formula  symmetry  functional  bulk modulus K [GPa]
monoclinic Li₂ZnSnSe₂S₂  Pc  DFT-r2SCAN  38
hexagonal TiAl₁₂  P6₃/m  DFT-r2SCAN  94